thermal ALD of Rh on Rh(111) from [RhCl(PF3)2]2, then NH3, then H2, doses: 10 Pa for 2 s then 100 Pa for 10 s then 100 Pa for 10 s, with 5 s purges
functional: a mean-field microkinetic model on RPBE//rev-vdW-DF2 (worse than guessing on published processes)
remark: this model missed its lab check; unlimited, CVD-like growth from an endless supply of gas
net number of Rh atoms deposited per unit area per cycle at 400 °C: 15 atoms/nm²